DFT results

We ran r²SCAN on WFe2B3 (space group Cmcm) (remark: doubtful: it includes the strain energy of another functional's geometry) and found that its energy relative to the Amm2 order is 125.3 meV/atom.
We ran MS2 on Ta3CN2 (space group No. 46) (remark: doubtful: it includes the strain energy of another functional's geometry) and found that its energy relative to the Amm2 order is -5.937 meV/atom.
When Nb2TaN3 (space group No. 63) (Cmcm chemical order, 33% hetero-pairs) is calculated with LDA (remark: doubtful: it includes the strain energy of another functional's geometry), the energy relative to the Amm2 order is -0.456 meV/atom.
When SnHf3O8 (space group No. 215) is calculated with SevenNet-l3i5 (machine-learned potential), the energy relative to the Amm2 order is -10.34 meV/atom.
We ran WC on NbScSr2O6 (space group No. 139) (remark: doubtful: it includes the strain energy of another functional's geometry) and found that its energy relative to the Amm2 order is -39.74 meV/atom.
We ran PET-OMAD-S+D3(BJ) (machine-learned potential) on Ti2LaKO6 (space group No. 123) and found that its energy relative to the Amm2 order is 1.605 meV/atom.
When ScNb2VB4 (space group P1) is calculated with SevenNet-0 (machine-learned potential), the energy relative to the Amm2 order is 5.176 meV/atom.
When BAl3As4 (space group No. 38) (Pm ordering) is calculated with GFN1-xTB (tight binding), the energy relative to the Amm2 order is 0.000 meV/atom.
When AlIn3P2N2 (space group No. 44) is calculated with PBE, the energy relative to the Amm2 order is -13.58 meV/atom.
When Zr2SrBaO6 (space group No. 123) is calculated with HSEsol (remark: doubtful: it includes the strain energy of another functional's geometry), the energy relative to the Amm2 order is 2.016 meV/atom.
When Al4P3As (space group No. 6) is calculated with vdW-DF-C09 (remark: doubtful: it includes the strain energy of another functional's geometry), the energy relative to the Amm2 order is -0.531 meV/atom.
We ran PBEsol on PbSi3C4 (space group No. 38) (Imm2 ordering) and found that its energy relative to the Amm2 order is 0.000 meV/atom.